CrTaO4 (I41md), (110) surface, 7.0 Å film by DFT-PBE (remark: doubtful: it includes the strain energy of another functional's geometry) => γ_surf 1.16 J m-2